DFT results

Compound	Space group	System	Method	Remark	Hf-177 isotropic HFCC [MHz]	Axial hyperfine constant b of hafnium-177 with A∥ = a + 2b [MHz]
o-HfO2	Pca2_1	hafnium vacancy defect, charge -3, spin 1/2, about C1 symmetry, nucleus: Hf with 7 O at 2.02 to 2.24 Å, 2.11 Å from the atom with the most spin	HSE06	this charge is never the stable one; the electron may be partly the host's own; the isotropic part lacks core polarization	-21.1	1.02